DFT results

With HSE06-D3(BJ)//r2SCAN+rVV10 with a ωB97M-V cluster correction, we obtain for the etch step (*O)3Si(CH3) + HF(g) + HF(g) → (*O)2SiF(CH3) + *OH + HF(g) (HF breaking the Si-O back bond, with a second HF as the proton's relay) on α-cristobalite SiO2(101) with 4.9 Si-CH3 per nm² (1.63 nm² cell) (remark: r2SCAN+rVV10 missed its lab check on barriers; a higher saddle may lie on the way; the saddle covers only a later part of the step) an activation energy from the adsorbed state of 1.32 eV and a ΔETS vs. isolated reactants of 0.49 eV.